Calculated properties

Task: estimate the r2SCAN result for LaAg6Sn6 (Immm).
Answer: average Bader volume per La atom 24.1 Å3, average Bader volume per Ag atom 19.6 Å3 and average Bader volume per Sn atom 25.0 Å3

Q: What does r2SCAN give for orthorhombic Ni6B2As (Immm)?
A: The ε″ (interband, 0.5 eV) is 99, the ε″ (interband, 0.75 eV) is 65, the ε″ (interband, 1 eV) is 38, the ε″ (interband, 1.25 eV) is 28, the ε″ (interband, 1.5 eV) is 24 and the ε″ (interband, 2 eV) is 18.